DFT results

Q: What does DD-r2SCAN give for a S–H defect pair (S_N–H_i) in GaN (net spin 0 μB at charge +2 and 1 μB at charge +1) (remark: one charge is never the lowest (negative U); the pair isn't bound at some charges; such barriers missed their lab check, and real ones can be far lower)?
A: The classical h⁺ capture barrier (CCD curve crossing, q_initial = +1) is 1.85 eV.

Task: estimate the r2SCAN with HSE06 band edges result for interstitial Mn in CuAu-ordered GaAlAs2 (P-4m2) (an ordered alloy) (remark: a lower state may be missing; less sure for a partly filled d or f shell).
Answer: ε(+2/+1) − Ev 1.06 eV, Ec − ε(+2/+1) 0.78 eV, ε(+1/0) − Ev 1.63 eV and Ec − ε(+1/0) 0.21 eV

Task: estimate the LC-ωPBE-D3(BJ)/SMD//B3LYP-D4 result for the aqueous cleavage of the Si-O bond of Si(CH3)2(OH)-OSi(OH)3 (a cluster model of a low-k organosilicate) by OH⁻ with N(CH3)4⁺ (3 further explicit waters, etchant at 1 mol/L, its parts already together, associative path) (remark: this method missed its lab check; the change with temperature is unreliable).
Answer: log10 of the pseudo-first-order Eyring rate constant per bond in s⁻¹ at 80 °C and 1 mol/L preassociated etchant -0.7

Q: What does PBEsol ΔSCF on HSE06 geometries give for an O atom (bonded to 2 Zn at 1.89 to 1.93 Å and 1 In at 2.01 Å; 6.0 Å from the defect's centre; 6.3 Å into the amorphous InGaZn4O7 from the interface) at N on O's site with added H (charge +5; spin moment 1 μB; 6.7 Å into the amorphous InGaZn4O7 from the interface) in a stack of a-Al2O3/a-InGaZn4O7 stack (remark: atoms' shifts narrowly missed their lab check; one small model of the interface; the mean of any spin-split line; includes a wider rearrangement of the stack; an unsure alignment; atoms move off their sites)?
A: The oxygen 1s binding energy minus its average over the interior of the amorphous InGaZn4O7 lacking the defect is 0.04 eV.

Task: estimate the rev-vdW-DF2 result for the band of the Si-N stretch of NH2 bonded to Si (mixed with the motion of the slab's own bonds; the higher in wavenumber of 2 such; 3 modes per cell) at the reacting site after the step Ru(dmbd)(CO)3 → Ru(dmbd)(CO)2* + CO (dmbd = 2,3-dimethylbutadiene) on NH2/NH-terminated β-Si3N4(0001) (6.0 NH2 nm⁻², 6.0 NH nm⁻²) (1.5 nm² cell) (remark: not checked against measurements; the product may have lower forms).
Answer: per-cell infrared absorption intensity for light polarized normal to the surface 40 km/mol

Task: estimate the r2SCAN+rVV10 result for a neutral Sb atom on Ge's site in clean Ge(111)-(2×2) adatom reconstruction (1.66 nm² cell).
Answer: mean length of the Sb atom's bonds to the host (in an adatom's place) 2.84 Å, mean length of the Sb atom's bonds to the host (in the top atomic layer (a site that bears an adatom)) 2.74 Å, mean Sb–host bond length, layer 1, threefold site 2.63 Å, average bond length between Sb in the third atomic layer and its host neighbors 2.66 Å and average Sb–host bond length for Sb in the sixth atomic layer 2.63 Å

Q: What does rev-vdW-DF2//r2SCAN+rVV10 give for the ligand transfer F* + BCl3 → Cl* + BFCl2, which hands Cl to a top Cd atom (originally bonded to 7 F) on (111)-oriented CdF2 surface (1.50 nm² cell) (remark: not checked against measurements)?
A: The energy of the lowest-energy bound state located relative to the separated reactants is -2.58 eV and the reaction energy from the most strongly bound state found to the separated products is 1.29 eV.

Q: What does rev-vdW-DF2 give for the reaction Hf(N(CH3)2)4(NH)* → Hf(HN(CH3)2)(N(CH3)2)3N* on Hf/N-terminated HfN(100)?
A: The N–H distance in the transition state, breaking bond is 1.37 Å, the N–H distance in the transition state, forming bond is 1.32 Å, the abs(ν_imag) at the TS, rigid slab is 1455 1/cm, the transition-state net Bader charge of the adsorbate is -1.50 e and the ZPVE correction to the forward barrier height is -0.05 eV.

Q: What does r2SCAN-D4//ωB97X-D3(BJ) give for the gas-phase dissociative electron attachment e⁻ + BH(iPr)2 → BH(iPr) + iPr⁻ (remark: not checked against measurements)?
A: The thermochemical reaction threshold ΔE(0 K) is 4.19 eV.

Task: estimate the r²SCAN result for an extra B atom in amorphous MoN (relaxed from the largest voids, mean over sites) (remark: a learned potential made the glass).
Answer: Bader charge of B at the transition state of the easiest hop 1.54 e, Bader volume of B at the transition state of the easiest hop 4.0 Å³, magnetic moment on B at the transition state for the lowest-energy-barrier hop 0 μ_B and distance from B to its nearest atom at the easiest hop's saddle 1.43 Å

Q: What does HSE06 on r2SCAN geometries give for substitutional Si on the Ga site at the Ga core of a Lomer dislocation in GaAs (#216) (Burgers vector 1/2⟨110⟩, line along ⟨110⟩, glide plane (001), core structure: 5/7 ring, one defect per 16.0 Å of line) (remark: not checked against measurements; the crystal between the cell's cores is strongly sheared)?
A: The ground-state charge of the core-segregated defect, Fermi level 47% of the gap above the valence band edge is 1 e and the thermodynamically stable defect charge state in bulk, EF at 47% of the band gap above the VBM is 1 e.

Task: estimate the r2SCAN+rVV10 result for a free-standing 6-cation-layer film of hexagonal P-3m1 La2O3 with (0001) faces (indexed on a 3.9 × 3.9 × 6.1 Å cell, 2×2 cell, bare, doped with 1 Hf for La and 1 N for O per 53 Å² cell, dopants in the middle layers) (remark: not checked against measurements).
Answer: solution energy (taking up monoclinic HfO2 and NH3 and giving off hexagonal La2O3 and H2O) 3.826 eV per Hf and absolute change on doping in the vacuum-level difference between the two faces 0.31 eV

Q: What does TASK on r2SCAN geometries give for α-Ga2O3 (R-3c) with W at 6.25% of the Ga positions and a dopant density of 2.6 × 10²¹ /cm³ (periodic array of neutral dopants, at the undoped r2SCAN lattice, no spin-orbit coupling) (remark: not checked against measurements)?
A: The calculated centroid of the majority-spin W d-derived in-gap level, measured from the valence band maximum is 3.79 eV, the calculated bottom of the majority-spin W d level in the gap, above the valence band edge is 3.73 eV, the calculated top of the majority-spin W d level in the gap above the valence band edge is 3.89 eV, the electron filling of the spin-majority W d-derived gap level is 100 % and the W weight of the majority-spin W d level in the band gap is 78 %.

Task: estimate the rev-vdW-DF2 result for the reaction Co(CH3C(O)CHC(CH2)O)(acac)* → Co(acac)* + CH3C(O)CHC(CH2)O* on Si-terminated CoSi2(111) (acac: acetylacetonate) (remark: the saddle has no imaginary mode on a rigid slab; the barrier may be too low, as DFT didn't follow the whole path).
Answer: transition-state net Bader charge of the adsorbate -2.44 e and ZPVE correction to the forward barrier height 0.00 eV

Task: estimate the GGA-PBEsol result for Mg impurity at the fcc Cu Σ9 (114)[1-10] symmetric tilt GB (0.92 solute atoms per nm²) (remark: the same calculation in r2SCAN missed its lab check; a lower structure may exist).
Answer: impurity segregation energy at its preferred segregation site, relative to its preferred site in bulk copper (negative if bound) -0.51 eV

Q: What does r²SCAN give for Ni at an interstitial site in m-ZrO2 (charge +2)?
A: The on-site force constant of Ni along the softest direction is 10.0 eV/Å², the on-site IFC of Ni (intermediate axis) is 32.4 eV/Å² and the on-site IFC of Ni (stiffest axis) is 35.6 eV/Å².

Task: estimate the PBE0-D3(BJ)//ωB97X-D3(BJ) result for the gas-phase dissociative ionization e⁻ + CrO2(OH)(OiPr) → CrO2(OiPr) + OH⁺ + 2 e⁻ (remark: not checked against measurements; the double hybrid and the other functionals disagree).
Answer: thermochemical reaction threshold ΔE(0 K) 16.26 eV

Q: What does r²SCAN give for an O atom (bonded to 3 Ga; 2.53 Å from the defect) at an O vacancy with one H 2.5 Å away (charge -1; as H on metal; the missing O was bonded to 3 Ga; the metals nearest to the vacant site are Ga at 1.1 Å, Ga at 1.6 Å, Ga at 2.5 Å, Ga at 3.1 Å and Ga at 3.4 Å) in amorphous-phase Ga2O3 (remark: such values missed their lab check; a learned potential made the glass; metals trap two of the electrons)?
A: The ¹⁷O quadrupole coupling constant (C_Q) is 5.45 MHz and the quadrupolar asymmetry parameter ηQ is 0.78.

Q: What does r2SCAN molecular dynamics give for one impact of a neutral 5 eV H atom on free monolayer of h-BN (incident along the normal, aimed at a point 0.1 Å from the highest B atom, on a line that passes 0.10 Å from B at the top and 1.38 Å from N at the top, slab at 0 K) (remark: one trajectory, not a mean)?
A: The largest depth attained by H along the inward normal from the uppermost host atom (negative above it) is -0.82 Å, the minimum projectile–B distance along the trajectory is 0.83 Å, the minimum projectile–N distance along the trajectory is 1.61 Å, the maximum recoil energy of any B target atom is 0.55 eV and the maximum recoil energy of any N target atom is 0.14 eV.

Q: What does PBEsol with a finer k-mesh on r2SCAN+rVV10 geometries give for a short-circuited Mo(110)/Hf0.5Zr0.5O2(001)/Mo(110) capacitor with a polar Pca2_1 film (8 cation planes thick, ordered alloy, bcc Mo strained to fit the film, abrupt single-domain model, polarization counted from cubic fluorite, with Zn in place of all the outermost cations and 1 O removed for each outermost cation at its top interface) (remark: not checked against measurements)?
A: The areal energy difference ΔE/A (polarised up minus polarised down) is -0.69 J m⁻².

Q: What does PBE0-D3(BJ)//ωB97X-D3(BJ) give for the product complex of the gas-phase protolysis Ir(hfac)(CO)2 + HCl → IrCl(CO)2 + Hhfac (singlet; Hhfac: hexafluoroacetylacetone (enol), hfac: hexafluoroacetylacetonate) (remark: not checked against measurements)?
A: The ΔH_298 with respect to the isolated reactants is -8.0 kJ mol⁻¹.

Q: What does HSE06 give for Re on Zn's site in MgZnSe2 (P-4m2) (an ordered alloy) (remark: spin-orbit coupling matters here, and is left out; less sure for a partly filled d or f shell; the host's gap may be too narrow)?
A: The ε(+2/+1) − Ev is 0.83 eV, the Ec − ε(+2/+1) is 2.11 eV, the ε(+1/0) − Ev is 1.42 eV and the Ec − ε(+1/0) is 1.53 eV.

Q: What does LDA give for polar o-ZrO2 co-doped on the cation sublattice with La (12.5%) and W (6.25%) (stress-free, one quasi-random Zr26La4W2O64 cell, uniform polarization reversal through the tetragonal structure) (remark: not checked against measurements; the tetragonal structure is distorted)?
A: The energy difference between the reversed and initial states at fixed dopant positions is -4.4 meV per formula unit and the Psp (half the switching charge along c) is 47.3 μC/cm².

Task: estimate the r²SCAN result for a Zn atom (bonded to 5 O at 2.02 to 2.20 Å) in non-crystalline In-Zn oxide of metal composition In:Zn = 1:1 (defect-free, quenched sample 6) (remark: such values missed their lab check; a learned potential made the glass).
Answer: QCC C_Q for Zn-67 24.5 MHz and quadrupolar asymmetry parameter ηQ 0.37